DFT results

With r2SCAN and r2SCAN+rVV10, we obtain for NbSeO₅ (space group No. 1) a maximum Pockels coefficient r_max of 33.7 pm/V, a maximum electro-optic figure of merit n³r of 361 pm/V and a highest n³r normalized by the relative permittivity in the field direction of 12.4 pm/V.
Calculations on C₂H₆KN₄O₄P (space group No. 43) with r2SCAN and r2SCAN+rVV10 yield a maximum Pockels coefficient r_max of 1.55 pm/V, a maximum electro-optic figure of merit n³r of 6.38 pm/V and a highest n³r normalized by the relative permittivity in the field direction of 1.25 pm/V.
With DFT (r2SCAN), we obtain for LaCsP₄O₁₂ (space group No. 4) a maximum Pockels coefficient r_max of 1.86 pm/V, a maximum electro-optic figure of merit n³r of 7.02 pm/V and a highest n³r normalized by the relative permittivity in the field direction of 0.94 pm/V.
Calculations on Sn₂SeS₃ (space group No. 8) with r2SCAN and r2SCAN+rVV10 yield a maximum Pockels coefficient r_max of 0.84 pm/V, a maximum electro-optic figure of merit n³r of 17.8 pm/V and a highest n³r normalized by the relative permittivity in the field direction of 1.47 pm/V.
With DFT (r2SCAN), we obtain for Ag₃TiF₇ (silver titanium fluoride) (space group No. 160) a maximum Pockels coefficient r_max of 4.54 pm/V, a maximum electro-optic figure of merit n³r of 29.1 pm/V and a highest n³r normalized by the relative permittivity in the field direction of 2.92 pm/V.
Calculations on BaS3 (space group P-421m) with r2SCAN and r2SCAN+rVV10 yield a maximum Pockels coefficient r_max of 0.90 pm/V, a maximum electro-optic figure of merit n³r of 11.8 pm/V and a highest n³r normalized by the relative permittivity in the field direction of 1.07 pm/V.
With DFT (r2SCAN), we obtain for Cu2MgSiSe4 (space group Pmn21) a maximum Pockels coefficient r_max of 1.46 pm/V, a maximum electro-optic figure of merit n³r of 28.5 pm/V and a highest n³r normalized by the relative permittivity in the field direction of 3.07 pm/V.
Calculations on Ca5TiN4F2 (space group Amm2) with DFT (r2SCAN) yield a maximum Pockels coefficient r_max of 4.71 pm/V, a maximum electro-optic figure of merit n³r of 47.9 pm/V and a highest n³r normalized by the relative permittivity in the field direction of 4.14 pm/V.
Calculations on sodalite-type Al₆Sr₄O₁₂Te with DFT (r2SCAN) yield a maximum Pockels coefficient r_max of 0.31 pm/V, a maximum electro-optic figure of merit n³r of 1.56 pm/V, a highest n³r normalized by the relative permittivity in the field direction of 0.18 pm/V and a RI of 1.708.
With DFT (r2SCAN), we obtain for AgMg₂AlS₄ (silver magnesium aluminum sulfide) (space group No. 121) a maximum Pockels coefficient r_max of 0.66 pm/V, a maximum electro-optic figure of merit n³r of 6.29 pm/V and a highest n³r normalized by the relative permittivity in the field direction of 0.93 pm/V.
With r2SCAN and r2SCAN+rVV10, we obtain for AgYTeSe (space group No. 4) a maximum Pockels coefficient r_max of 2.56 pm/V, a maximum electro-optic figure of merit n³r of 71.6 pm/V and a highest n³r normalized by the relative permittivity in the field direction of 3.96 pm/V.
Calculations on CaZn₂WN₄ (calcium zinc tungsten nitride) (space group No. 31) with DFT (r2SCAN) yield a maximum Pockels coefficient r_max of 2.41 pm/V, a maximum electro-optic figure of merit n³r of 33.7 pm/V and a highest n³r normalized by the relative permittivity in the field direction of 2.69 pm/V.
With r2SCAN and r2SCAN+rVV10, we obtain for CdS (cadmium sulfide) (space group No. 186) a maximum Pockels coefficient r_max of 3.28 pm/V, a maximum electro-optic figure of merit n³r of 41.8 pm/V and a highest n³r normalized by the relative permittivity in the field direction of 4.66 pm/V.
Calculations on Sr₃Lu₄O₉ (strontium lutetium oxide) (space group No. 146) with DFT (r2SCAN) yield a maximum Pockels coefficient r_max of 2.54 pm/V, a maximum electro-optic figure of merit n³r of 18.9 pm/V and a highest n³r normalized by the relative permittivity in the field direction of 0.99 pm/V.
With DFT (r2SCAN), we obtain for GaAlN₂ (gallium aluminum nitride) (space group No. 156) a maximum Pockels coefficient r_max of 1.37 pm/V, a maximum electro-optic figure of merit n³r of 14.7 pm/V and a highest n³r normalized by the relative permittivity in the field direction of 1.52 pm/V.
Calculations on Sn(PF6)F (space group P1) with r2SCAN and r2SCAN+rVV10 yield a maximum Pockels coefficient r_max of 6.21 pm/V, a maximum electro-optic figure of merit n³r of 24.9 pm/V and a highest n³r normalized by the relative permittivity in the field direction of 1.79 pm/V.